InGaZnO4 (amorphous, low density, 5.24 g/cm³), O atom (of those within 4 Å) whose 1s level changes most at an O vacancy (charge 0); HSE06 ΔSCF on r2SCAN geometries (remark: not checked against measurements; a learned potential made the glass; some sites aren't minima in HSE06; some sites include a lasting rearrangement of the glass); O 1s XPS binding energy shift from the oxygen average of the defect-free film, mean of the 5 sites coordinated to 1 In and 2 Ga: 0.10 eV; mean O 1s core-level binding-energy shift over the 7 sites bonded to 1 In, 1 Ga and 1 Zn (relative to the O mean in the defect-free film): -0.36 eV
(101)-oriented α-cristobalite SiO2 with a single-silanol surface concentration of 4.9 × 10¹⁴ cm⁻², O atom (bonded to C and Ti; one of 4 alike) of intact adsorbed Ti(OEt)4, 0.61 nm⁻² coverage; HSE06 ΔSCF on r2SCAN+rVV10 geometries (remark: not checked against measurements); core-level O 1s binding-energy shift (relative to O bonded to C and Ti in gaseous Ti(OEt)4): 0.29 eV